Computed values

We ran r²SCAN with spin–orbit coupling on Ba2Ag2SbP (space group P-6m2) (remark: The undoped crystal's own electrons and holes change the coefficient by 10 μV/K or more up to 10¹⁸ per cm³ at 300 K, up to 10¹⁹ at 600 K and up to 10²⁰ at 900 K, and the second set's often at heavier doping and lower temperature too. Those values hang on the gap, and on giving electrons and holes the same relaxation time. r2SCAN usually makes a gap too narrow. HSE06 gives these bands a gap of 0.38 eV) and found that its undoped carriers of each sign (300 K) is 6.5e+17 per cm³, its undoped carriers of each sign (600 K) is 7.9e+18 per cm³ and its undoped carriers of each sign (900 K) is 2.8e+19 per cm³. We ran r²SCAN+rVV10 on CdGaSbSe (space group No. 160) (at T = 300 K) and found that its lattice thermal conductivity (a) is 9.1 W/(m K), its lattice thermal conductivity (b) is 9.1 W/(m K) and its lattice thermal conductivity (c) is 7.9 W/(m K).